Simulation summary

| Crystal | Space group | Method | Average distance d_avg from Ti to the 4 nearest atoms [Å] |
|---|---|---|---|
| TiSiN₂O | Cm | GGA-PBE | 1.930 |
| HfZrTi2O8 | Amm2 | GGA-PBEsol | 1.955 |